Simulation summary

When CuZnS2 [P3m1, trigonal] ((0001) biaxial strain, ε∥ = +2%) is calculated with r²SCAN, the density of states within about 0.4 eV of the Fermi level is 0.501 states/eV per atom.
We ran PBE on Nb6C2N [P312] and found that its density of states within about 0.4 eV of the Fermi level is 0.424 states/eV per atom and its energy of mixing from Nb2N and Nb2C in the P-31m structure is -12.03 meV/atom.
We ran PBEsol on PtGe2 [Pnnm, orthorhombic] ((100) biaxial strain, ε∥ = +1%) and found that its density of states within about 0.4 eV of the Fermi level is 0.400 states/eV per atom.
We ran r2SCAN+rVV10 on a neutral silicon vacancy defect (next to 4 C) in Si4C3Ge [Amm2, orthorhombic] (periodic cell with 48 atoms) and found that its density of states within about 0.4 eV of the Fermi level is 0.169 states/eV per atom.
When L12 PtAu3 is calculated with PBEsol (remark: doubtful), the density of states within about 0.4 eV of the Fermi level is 0.439 states/eV per atom and the energy of mixing from Pt and Au in the Fm-3m structure is 49.50 meV/atom.
When C substituting for N (next to 2 Mo and 4 Nb) in NbMoN2 [Pmm2] (25% C) is calculated with PW91, the density of states within about 0.4 eV of the Fermi level is 0.254 states/eV per atom.
We ran PW91 on Fe2HfO4 [Fd-3m, cubic] and found that its density of states within about 0.4 eV of the Fermi level is 0.567 states/eV per atom, its spin polarisation near the Fermi level is -99.91 % and its largest spin moment on one atom is 3.494 μB.
When pyrite-type PdS2 [Pa-3] is calculated with WC, the density of states within about 0.4 eV of the Fermi level is 0.557 states/eV per atom.
We ran PBE+U on C substituting for B in GdCo3B2 [P6/mmm] (25% C) and found that its density of states within about 0.4 eV of the Fermi level is 0.532 states/eV per atom, its spin polarisation near the Fermi level is 9.53 % and its largest spin moment on one atom is 6.915 μB.
We ran PBE on Li2Pd7Pt5Cd2 [I-42m, tetragonal] and found that its density of states within about 0.4 eV of the Fermi level is 0.781 states/eV per atom.
We ran rev-vdW-DF2 on a bismuth-on-tellurium substitution (site 2 of 4) in monoclinic MoTe2 (doped with 12.5% bismuth) and found that its density of states within about 0.4 eV of the Fermi level is 0.432 states/eV per atom.
When BaFe2S3 [Cmcm, orthorhombic] is calculated with r²SCAN (remark: doubtful), the density of states within about 0.4 eV of the Fermi level is 0.506 states/eV per atom.
We ran PBE+rVV10L on Si2CGe [Cm] and found that its density of states within about 0.4 eV of the Fermi level is 0.136 states/eV per atom.
We ran PBEsol on Zr substituting for Ti in HfTiSi2 [Pmn21] (12.5% Zr) and found that its density of states within about 0.4 eV of the Fermi level is 0.343 states/eV per atom.
We ran r²SCAN on GeC2Si5 [Amm2, orthorhombic] and found that its density of states within about 0.4 eV of the Fermi level is 0.145 states/eV per atom.
When Nb3WO8 [C2/m, monoclinic] is calculated with rSCAN, the density of states within about 0.4 eV of the Fermi level is 0.426 states/eV per atom.